Computed values

* Pb2MgMoO6 (space group C2/m): PBE energy relative to the I4/m structure -2.94 meV/atom
* GeSi3 (space group P3m1), uniaxially strained by +1.6% along [0001]: MACE-MPA-0 (machine-learned potential) volume 21.4 Å³ per atom